Simulation summary

Q: What does r²SCAN+SOC give for a Ga<sub>Si</sub> center in hexagonal BaZnSi (barium zinc silicide) [No. 194] (dopant: Ga, 25%)?
A: The average DOS within approximately ±0.4 eV of the Fermi level is 0.430 states/eV per atom.

Q: What does MS-PBEl give for trigonal Al<sub>5</sub>InN<sub>5</sub>P [No. 156]?
A: The average DOS within approximately ±0.4 eV of the Fermi level is 0.043 states/eV per atom.

Q: What does r²SCAN give for tetragonal Ba<sub>3</sub>Zr<sub>2</sub>O<sub>6</sub> (barium zirconium oxide) [No. 139] (remark: doubtful: the average over energy may be far from the value at the Fermi level itself, and can even change the other way)?
A: The average DOS within approximately ±0.4 eV of the Fermi level is 0.183 states/eV per atom.

Q: What does r²SCAN give for a Ta<sub>Y</sub> center in cubic Y-Pd compound YPd<sub>7</sub> [No. 225] (1/4 substitution) (remark: doubtful)?
A: The average DOS within approximately ±0.4 eV of the Fermi level is 0.960 states/eV per atom.